[r2SCAN] CaCu4Al6 (P-6m2): elastic constant (C11) = 154 GPa, elastic constant (C12) = 83.4 GPa, elastic constant (C13) = 59.0 GPa, elastic constant (C33) = 187 GPa, elastic constant (C44) = 66.0 GPa